Calculated properties

When the reaction O-[C3H9Si]* + AlMe2(OiPr) → O-AlMe(OiPr)* + [C3H9Si]Me (AlMe2(OiPr) = isopropoxodimethylaluminium) at a full inhibitor layer of (dimethylamino)trimethylsilane (bound by SiMe3(NMe2) + H* → SiC3H9* + C2H7N; 2.8 per nm²), less one molecule per cell, on amorphous SiO2 with 4.1 OH per nm² (1.45 nm² cell, gas at 10 Pa) is calculated with transition-state theory on ωB97M-V//r2SCAN+rVV10 (remark: not checked against measurements; one patch of a glass that a learned potential made; the slab has a lower form; with estimated vibrations), the log10 k_fwd (k_fwd in s⁻¹, adsorbed reactant) at 250 °C is -2.8. When an unsupported (-111) nanosheet comprising 8 cationic layers of m-HfO2 (P21/c) (uncovered surfaces) is calculated with r2SCAN+rVV10 (remark: not checked against measurements), the layer-averaged bond length for cation layer 1 (layer 1 outermost, both faces averaged) is 2.106 angstrom, the layer-averaged bond length for cation layer 2 (layer 1 outermost, both faces averaged) is 2.125 angstrom, the layer-averaged bond length for cation layer 3 (layer 1 outermost, both faces averaged) is 2.124 angstrom and the layer-averaged bond length for cation layer 4 (layer 1 outermost, both faces averaged) is 2.125 angstrom. When H2O adsorbed on hydroxylated tetragonal SrTiO3(001), SrO-ended, with 3.3 OH that bridge two Sr and 3.3 lattice OH per nm² (coverage 0.83 per nm², intact) is calculated with RPBE-D3//r2SCAN+rVV10 (remark: not checked against measurements; the real surface's reconstruction is left out; the surface is metastable, as it has a lower form), the E_ads (negative for stable adsorption) is -0.77 eV. When the gas-phase dissociative ionization e⁻ + YCl2 → YCl + Cl⁺ + 2 e⁻ is calculated with r2SCAN-D4//ωB97X-D3(BJ) (remark: not checked against measurements), the thermochemical threshold at 0 K is 18.41 eV. When an O vacancy (charge +1; the missing O was bonded to 1 In and 2 Zn; nearest metals Zn at 1.9 Å, Zn at 2.0 Å, In at 2.7 Å, Ga at 3.6 Å and Zn at 3.6 Å) in a-InGaZnO4 model prepared by cooling at 270 K/ps is calculated with LAK on r2SCAN geometries (remark: not checked against measurements; a learned potential made the glass; this form is never the stable one in HSE06), the standard deviation σ of the entire In, Ga and H hyperfine pattern in ESR is 7.8 mT, the residual In, Ga and H hyperfine-induced ESR width without the dominant nucleus (SD of the full spectrum about its centre) is 6.2 mT and the spin-density participation ratio normalised to a cell of about 170 atoms is 0.053. We ran r2SCAN+rVV10 on NH3 on the bare platinum (111) surface (0.94 intact molecules per nm²) and found that its adsorbate net charge from Bader analysis is 0.27 e and its work function change upon adsorption is -1.08 eV. When the reaction cyclo[C(CH2CH3)CH2CH2CH2CHCH]* → cyclo[C(CH2CH3)CH2CH2CHCHCH]* + H* on Ru(10-11) is calculated with r2SCAN+rVV10//rev-vdW-DF2 (remark: not checked against measurements), the reaction energy with each species adsorbed separately is -0.63 eV. When an O atom (bonded to 1 Ga and 3 Zn; 3.58 Å from the defect) at interstitial H (charge +1; as a hydroxyl; nearest metals Ga at 2.4 Å, Zn at 2.4 Å, Zn at 2.4 Å, Zn at 2.7 Å and Zn at 2.9 Å) in amorphous Ga-Zn oxide (Ga:Zn = 1:2) is calculated with DFT-r2SCAN (remark: not checked against measurements; a learned potential made the glass; includes a lasting rearrangement of the glass; without the cell's charged background, about 0.2 eV higher per unit of positive charge; with the core hole its sign may differ), the initial-state ΔBE(O 1s) vs. the O mean in the defect-free film is 0.21 eV and the initial-state ΔBE(O 1s) vs. the same atom without the defect is 0.35 eV. We ran DFT-r2SCAN on a V_O centre in the near-interface region of the SiO2/4H-SiC(11-20) system (interface 1, depth 4.9 Å into a-SiO2, 2 silicon neighbors) (remark: one site in one model; a metastable level in HSE06; the same calculation in HSE06 missed its lab check) and found that its Fermi level above the 4H-SiC VBM at which charge states +1 and 0 have equal formation energy is 0.31 eV. We ran r2SCAN ΔSCF on HSE06 geometries on an N atom (bonded to 2 Si at 1.72 to 1.73 Å and 1 Ga at 1.95 Å; 1.3 Å into the amorphous Si3N4 from the interface at the Ga face (0001) of GaN) in a stack of Si3N4 on the polar faces of GaN (remark: atoms' shifts narrowly missed their lab check; one small model of the interface; includes this model's interface dipole) and found that its N 1s CLS vs. mean BE inside GaN is -0.22 eV. We ran r2SCAN-D4//ωB97X-D3(BJ) on gas-phase OsO2F2 fragmenting into OsO2F and atomic fluorine (remark: not checked against measurements) and found that its BDE at 0 K is 3.57 eV. We ran DFT-PBEsol on the Σ3 (112)[1-10] symmetric tilt grain boundary in CsCl-type NiAl with interstitial H (1 solute atom per 0.80 nm²) (remark: not checked against measurements) and found that its lowest segregation energy relative to an interstitial site in bulk NiAl (negative = favored) is -0.33 eV. When MeSH adsorbed on hydroxylated anatase TiO2(001), with 4.7 terminal OH per nm² (coverage 0.78 per nm², intact) is calculated with ωB97M-V//r2SCAN+rVV10 (remark: not checked against measurements; the real surface's reconstruction is left out), the E_ads (negative for stable adsorption) is -0.55 eV. We ran transition-state theory on optB88-vdW//r2SCAN+rVV10 on the reaction Ru(EtCp)(dmpd) → Ru(EtCp)* + dmpd* (Ru(EtCp)(dmpd) = (2,4-dimethylpentadienyl)(ethylcyclopentadienyl)ruthenium) at a full inhibitor layer of butylphosphonic acid (bound by BuPO3H2 → PC4H10O3* + ½ H2; 5.6 per nm²), less one molecule per cell, on clean (100) surface of TiN (1.78 nm² surface unit cell, gas-phase pressure of 10 Pa) (remark: not checked against measurements; a surface atom is drawn up, over an unknown barrier; from a constrained structure, not a true saddle; its electronic state is in doubt; with estimated vibrations) and found that its log10 k_fwd (k_fwd in s⁻¹, adsorbed reactant) at 250 °C is -62.7. We ran PBEsol (partly with r2SCAN force constants) + T-matrix and Boltzmann transport on O(i) in cubic InP in F-43m, #216 (uncharged defects, concentration 1×10^20 cm^-3) (remark: the same calculation in r2SCAN missed its lab check; rough, as an atom is too loosely held to be harmonic) and found that its mean defect scattering rate of 0.5 THz phonons is 0.069 ns⁻¹, its mean defect scattering rate of 1 THz phonons is 14 ns⁻¹, its mean defect scattering rate of 1.5 THz phonons is 40 ns⁻¹, its mean defect scattering rate of 2 THz phonons is 42 ns⁻¹ and its mean defect scattering rate of 3 THz phonons is 6.9 ns⁻¹. When the reaction Al(CH3)F2* → AlF2* + CH3* on Al/Co-terminated CoAl(110) is calculated with rev-vdW-DF2 (remark: this method missed its lab check; no saddle, as the path falls straight to the products), the E_max(proposed path) − E(adsorbed reactant) is 0.18 eV and the apparent activation energy along the proposed path, relative to the reactant in the gas phase is -1.49 eV. We ran HSE06 ΔSCF on r2SCAN+rVV10 geometries on a Hf atom (in Cl3Hf; bonded to 3 Cl, and to 2 F and O of the surface) of reacted HfCl4 (split into Cl3Hf (on F, O and Zn) and Cl (on Zn)) on fluorinated wurtzite ZnO(10-10), with 11.9 F per nm² (adsorption density 0.75 nm⁻²) (remark: its lab check passed, but had no case like this; the surface is metastable, as it has a lower form; its calibration, in a metal, may not carry over; other products may be lower; less sure, as electrons probably drifted into a level that the hole pulls down; less sure for a transition metal in a compound) and found that its binding energy Eb of the hafnium 4f7/2 level with respect to the vacuum level of the surface without adsorbates (calibrated to one measured line) is 24.32 eV. We ran r2SCAN+rVV10//rev-vdW-DF2 on the dissociation of CHNH* into CNH* and H* on the Si-terminated TiSi(210) surface (lattice parameters b < c < a) (remark: the same calculation in rev-vdW-DF2 missed its lab check) and found that its activation barrier relative to the adsorbed reactant is 0.93 eV. We ran transition-state theory on RPBE//r2SCAN+rVV10 on the reaction SiH2Cl2(g) → SiHCl2* + H* (dissociative adsorption) at the two atoms of one dimer (bare Ge and bare Ge) on clean Ge(001)-(2×1) under +1.5% biaxial strain (lateral cell area of 2.64 nm²) (remark: r2SCAN+rVV10 missed its lab check on barriers) and found that its log₁₀ of the rate of crossing the barrier from the gas, per free site, in s⁻¹, at p = 1 Torr and T = 300 °C is -5.3, its log₁₀ of the rate of crossing the barrier from the gas, per free site, in s⁻¹, at p = 1 Torr and T = 400 °C is -4.3 and its log₁₀ of the rate of crossing the barrier from the gas, per free site, in s⁻¹, at p = 1 Torr and T = 500 °C is -3.6. When tetragonal (P42/nmc) ZrO2 with Y on 12.5% of the cation sites and compensating vacancies on 3.12% of the O sites, with the dopants clustered on neighbouring sites (Zr28Y4O62 supercell, zero stress) is calculated with r2SCAN+rVV10, the average high-frequency dielectric constant ε∞ is 4.95. We ran HSE06 on r2SCAN geometries on an O atom (bonded to 4 Ga; to 3 Ga without the defect; 3.41 Å from the defect) at an O vacancy holding one H (charge -1; as H on metal; the missing O was bonded to 3 Ga; nearest metals Ga at 1.5 Å, Ga at 1.7 Å, Ga at 1.9 Å, Ga at 3.3 Å and Ga at 3.5 Å) in a-Ga-Zn-O (cation ratio Ga:Zn = 5:1) (remark: such values missed their lab check; a learned potential made the glass; metals trap two of the electrons, and in HSE06 such forms are almost never as stable as charge +1) and found that its ¹⁷O C_Q is -1.80 MHz. When a freestanding (001)-oriented ZrO2 thin film 6 cation layers thick, cut from the ferroelectric orthorhombic Pca2_1 phase (polar c axis, 1 H2O adsorbed on each surface per 27 Å² cell, surfaces labeled by the as-cut polarization) is calculated with r2SCAN+rVV10 (remark: not checked against measurements; the film left that phase as it relaxed, and what it became depends on the search), the slab energy in excess of the bulk crystal and free H2O at 0 K, divided by the total area of both surfaces is 0.659 J/m^2 and the E − E_ref (ref.: bulk monoclinic P21/c with isolated H2O at 0 K) is 217.8 meV per cation. When Mo(321) with adsorbed CH3NH2 is calculated with r2SCAN+rVV10//rev-vdW-DF2 (remark: the same calculation in rev-vdW-DF2 missed its lab check on binding energies), the harmonic ΔG_ads at 200 °C, 10 Pa is -0.28 eV, the harmonic ΔG_ads at 300 °C, 10 Pa is -0.04 eV and the harmonic ΔG_ads at 400 °C, 10 Pa is 0.19 eV. When the gas-phase ligand-transfer reaction leading from NbCl5 + Al(N(CH3)2)3 to Nb(N(CH3)2)Cl4 + Al(N(CH3)2)2Cl is calculated with ωB97M-V on a saddle from the learned potential OrbMol-v2 (remark: not checked against measurements; DFT didn't confirm this saddle), the electronic energy of the transition state for step 2 of 2 on the singlet pathway relative to the separated reactants is -98.3 kJ mol⁻¹. When perovskite (SrTiO3)_4 containing 1 Sr-site La and 1 Ti-site Al (single-domain (110) film at 0 K, biaxial strain of +2%, lowest-energy atomic arrangement found, space group P1, pseudocubic basis with a ≤ b, constant-strain values) is calculated with r2SCAN+rVV10 with PBEsol's Born charges and ε∞ (remark: this method missed its lab check; functionals disagree on how polar it is; for one orientation of the dopants; the cell is polar, so this may be a frozen ferroelectric's response; omits the quantum motion that keeps real SrTiO3 non-polar), the lowest eigenvalue of ε(0) is 98.0, the intermediate principal component of the diagonalized static dielectric tensor is 130 and the largest principal static dielectric constant is 196. When bis(cyclopentadienyl)dimethylhafnium adsorbed on H-terminated Si(100)-(2×1), one H per surface dimer atom (1.18 nm² surface unit cell, gas-phase pressure of 10 Pa) is calculated with transition-state theory on rev-vdW-DF2//r2SCAN+rVV10 (remark: not checked against measurements), the log10 θ_mol,eq (fractional, non-reactive) at 250 °C is -9.4. When an H atom (of a hydroxyl; nearest O at 0.986 and 1.75 Å; its O has Zn at 1.97 Å (which has 4 O), In at 2.13 Å (6 O)) at interstitial H (charge +1; as a hydroxyl; nearest metals Zn at 2.6 Å, In at 2.6 Å, In at 2.8 Å, Zn at 2.8 Å and Ga at 3.0 Å) in non-crystalline In–Ga–Zn oxide with [In]:[Ga]:[Zn] = 1:1:2 is calculated with DFT-r2SCAN (remark: such values missed their lab check, which had only other elements; a learned potential made the glass), the ²H NMR quadrupolar coupling parameter C_Q is 0.226 MHz and the ηQ is 0.11. We ran B2GP-PLYP-D3(BJ)//ωB97X-D3(BJ) on the gas-phase dissociative ionization e⁻ + SnMe(NH2)2 → SnMe(NH2) + NH2⁺ + 2 e⁻ (remark: not checked against measurements) and found that its thermochemical threshold at 0 K is 12.62 eV. When Y in place of Hf paired with a vacancy of O at the 180° domain wall on (100) in polar orthorhombic (Pca21) Hf0.5Zr0.5O2 (with the tetragonal pattern kept and the polar layers in register, cations ordered in planes that alternate along c, charge +1, defect at (0, 0, 0) and (0.25, -0.25, 0.25) of the non-polar parent's cell, 3-fold O site, one defect per 51 Å² of wall) is calculated with r2SCAN+rVV10 (remark: not checked against measurements; the defect changes its form as the wall passes; a layer can be half reversed, so the wall's places are only nominal; the wall slides freely from some places; the fixed cell favours places midway through a step; the wall is held partway through a step, so it depends on the defects' spacing; uncorrected for its images' field, which can attract the wall), the defect-to-DW binding energy (positive means attraction) is 0.702 eV. We ran r2SCAN+rVV10 on polar Pca2₁ orthorhombic Hf0.5Zr0.5O2 (uniform cation-plane-crossing switching path through Pbcm (oxygen crosses), (111) film, ε_biax = 0%, one quasirandom Hf16Zr16O64 cell) (remark: this method missed its lab check; real films switch at far lower fields) and found that its forward intrinsic coercive field (maximum-slope estimate from the switching path) is 15.7 MV/cm and its intrinsic coercive field for backward switching, from the steepest slope of the energy path is 15.8 MV/cm. We ran ωB97M-V//ωB97X-D3(BJ) on the gas-phase DEA channel BH(NH2)2 + e⁻ → BH(NH2)⁻ + NH2 (remark: not checked against measurements) and found that its thermochemical threshold at 0 K is 5.69 eV. When GaN (P63mc) with Be on 1.39% of the Ga sites (6.1×10²⁰ cm⁻³) (periodic array of neutral dopants, at the undoped r2SCAN lattice, no spin-orbit coupling) is calculated with DFT-r2SCAN (remark: not checked against measurements), the energy shift of the top of the valence band on doping, with the cores of the host atoms lined up is 0.051 eV, the unfolded weight at the valence band edge Ev is 93 %, the Be character of the VBM is 0.3 %, the CBM energy of the doped crystal relative to the pristine CBM, after alignment at the host cores is 0.042 eV, the fraction of spectral weight preserved at the conduction band edge is 100 % and the CBM weight on Be is 0.2 %.